Computed values

Compound, Symmetry, Case, Theory, Result
Sr2ZnAsPO8, "R3m, #160", -, MACE-MPA-0 (machine-learned potential), formation energy from the elements -2.29 eV per atom
Nb2MoO8, "Cmm2, #35", under 7.5 GPa, DFT (PBEsol), conduction-band effective mass 1.15 m_0
IF5, "Cmc21, #36", -, DFT (r2SCAN), calculated E_gap 5.54 eV
FeNiAs, "P-62m, #189", up-up-down magnetic order, WC, D(E) averaged from about 0.2 eV below to about 0.2 eV above EF 0.871 states/eV per atom; degree of spin polarisation around EF -7.00 %; largest atomic spin magnetic moment 2.398 μ_B
B2PN, "Pm, #6", -, GFN1-xTB (tight binding), atomic volume 12.3 A^3/atom
Pt2IrNiSi4, "Pm, #6", -, DFT (PBEsol), D(E) averaged from about 0.2 eV below to about 0.2 eV above EF 0.246 states/eV per atom
BaSi7P10, "P1, #1", -, hybrid DFT (HSE06), formation energy from the elements -0.35 eV per atom
SrAuO2, "Cmmm, #65", -, MACE-MPA-0 (machine-learned potential), wavenumber of the lowest-lying optical phonon at the Brillouin zone centre (negative if imaginary) 39.44 cm⁻¹
NaCu3S2, "R-3m, #166", -, PET-OMat-S (machine-learned potential), elastic stiffness constant C11 54.10 GPa; elastic stiffness constant C12 99.45 GPa; elastic stiffness constant C13 48.25 GPa; elastic stiffness constant C33 61.08 GPa; elastic stiffness constant C44 0.95 GPa
CrNb2CN2, "I4/mmm, #139", -, PET-OMat-S (machine-learned potential), VRH shear modulus G 98.87 GPa; modulus of elasticity (Hill average) 258.5 GPa; elastic stiffness constant C11 399.3 GPa; elastic stiffness constant C12 225.8 GPa; elastic stiffness constant C13 120.9 GPa; elastic stiffness constant C33 321.0 GPa
Cd3HgS4, "Amm2, #38", (010) plane strained biaxially by +1.5%, DFT (LDA), conduction-band effective mass 0.09 m_0
In3Ga4SbAs6, "Cm, #8", "(001) biaxial strain, ε∥ = +2%, ε⊥ = 0", BEEF-vdW, calculated E_gap 0.00 eV